| crystal | symmetry | functional | remark | calculated band gap [eV] |
|---|---|---|---|---|
| Tl2HfBr6 | P4/mnc | r2SCAN+rVV10 | - | 3.30 |
| Li3TeI | P2_1/m | G0W0 with spin-orbit coupling | - | 4.51 |
| BaCaMgAs2 | Cmc2_1 | G0W0 with spin-orbit coupling | - | 1.62 |
| NbFeBe4 | Cmmm | DFT-r2SCAN | - | 0.00 |
| AlHTe | I4_122 | DFT-HSE06 | - | 1.80 |
| CuFe3O6 | Cm | DFT-r2SCAN | - | 0.15 |
| Sr2CdO3 | Pnma | DFT-r2SCAN | - | 2.28 |
| NaVO2 | P3m1 | DFT-r2SCAN | - | 0.48 |
| CaPb2WO6 | R3 | DFT-r2SCAN | - | 2.79 |
| Cu5Ti2I13 | P1 | DFT-HSE06 | - | 1.06 |
| Tm2YScO6 | P-1 | DFT-PBE | 4f levels left out | 4.48 |
| TlV3O6(SeO3)2 | P6_3 | DFT-HSE06 | - | 3.95 |